DFT results

Q: What does DFT-PBEsol give for CaCuP2O7 [P21/c]?
A: The energy of formation is -2.25 eV/atom.